DFT results

According to r²SCAN+rVV10, the band of the Si-O stretch of OH bonded to Si (mixed with the motion of the slab's own bonds; 2 modes per cell) at the reacting site before the step O-SiH2I* + H2O → O-SiH2(OH)* + HI (earlier: SiH2I2 binds at O-H and loses I as HI) on α-cristobalite SiO2(101) with 4.9 single silanols per nm² (1.6 nm² cell) (remark: not checked against measurements) has an I_IR per cell (E ⊥ surface) of 72 km/mol.